Computed values

1. YMnAl(100) (space group No. 129), 10.5 Å film: LDA net magnetization 0.80 μ_B/atom
2. WMo(010) (space group No. 65), 9.0 Å film: GGA-PBE E_vac − E_F 4.74 eV